crystal	symmetry	system	functional	frequency below which phonons contribute 50% of κ_L [cm⁻¹]	frequency below which phonons contribute 90% of κ_L [cm⁻¹]
monoclinic NaSbS2	C2/c	at 300 K	r2SCAN	37	164
BaCo₃O₆	C2/m	at 600 kelvin	r2SCAN+U	208	359
FeSn(BO₃)₂	P1̄	at 600 kelvin	r2SCAN+U	92	240
MgPdF₆	P3̄1c	at 600 kelvin	r2SCAN	65	213
Cu2CdGeTeS3	Cm	at 300 K	r2SCAN	29	57
Zr₉S₂	I4₁/amd	at 300 kelvin	r2SCAN	47	112
AlSiO₃(OH)	P2₁/c	at 300 kelvin	r2SCAN	135	355
Zn3Ta2O8	C2/c	at 300 K	r2SCAN	39	113
pyrochlore manganese pyroantimonate	-	at 300 kelvin	r2SCAN+U	66	383
tetragonal tantalum oxide phosphate	-	at 300 kelvin	r2SCAN	86	255
NiCoGaO₄	P4₁22	at 600 kelvin	r2SCAN+U	83	146
CeSe2S	P21/m	at 600 K	r2SCAN+rVV10	37	118
AgAlGeTe₄	I4̄	at 600 kelvin	r2SCAN+rVV10	27	51
CaMg₃Si₄O₁₂	C2	at 600 kelvin	r2SCAN	96	395
BaCa(HPO₄)₂	P2₁/c	at 300 kelvin	r2SCAN	48	267
NiMnTi₂O₆	R3	at 600 kelvin	r2SCAN+U	77	217
Sr₂PtSbO₆	C2/m	at 600 kelvin	r2SCAN	57	230
Cu₂CrS₄	P4̄2m	at 300 kelvin	r2SCAN+rVV10	49	138
GeS	P21/m	at 600 K	r2SCAN+rVV10	51	137
Pr3WO6Cl3	P63/m	at 600 K	r2SCAN	52	278
Sc₂VO₄(AsO₄)	I4̄m2	at 600 kelvin	r2SCAN	105	330
lithium gallium diselenide	Pna2₁	at 300 kelvin	r2SCAN	36	82
Ba₂Zn₂P₃	C2/m	at 300 kelvin	r2SCAN+rVV10	39	130
rhombohedral tetraboron carbide	R3̄m	at 300 kelvin	r2SCAN	176	352
Ba5Ru2O9Br2	P63/mmc	at 600 K	r2SCAN	42	474
magnesium indium telluride	R3̄m	at 300 kelvin	r2SCAN+rVV10	34	60
thorium oxide telluride	P4/nmm	at 600 kelvin	r2SCAN+rVV10	65	283
Cs3Ho2Br9	R-3c	at 300 K	r2SCAN+rVV10	22	138
LaSeCl	Pnma	at 300 kelvin	r2SCAN+rVV10	54	120
La₂ZnMnO₆	P2₁/c	at 300 kelvin	r2SCAN+U	52	214
Ba2Ni7F18	P-1	at 300 K	r2SCAN+U	48	159
La2TeO6	P212121	at 300 K	r2SCAN	45	97